F6MgV (No. 5)
functional: r²SCAN+U
m_e*: 16.00 m_e